Simulation summary

Crystal, System, Functional, Remark, Quadrupole coupling C_Q of ¹⁷O [MHz]
low-density a-InGaZnO4 (ρ = 5.24 g/cm³), "O atom (bonded to 1 Ga and 3 Zn; to 1 Ga and 2 Zn without the defect; 2.87 Å from the defect) at an O vacancy holding one H (charge +1; as H on metal; the missing O was bonded to 1 In, 2 Ga and 1 Zn; nearest metals Ga at 2.0 Å, Ga at 2.0 Å, Zn at 2.1 Å, In at 2.4 Å and Zn at 3.7 Å)", HSE06 on r²SCAN geometries, such values missed their lab check; a learned potential made the glass; the structure isn't a minimum in HSE06, -2.64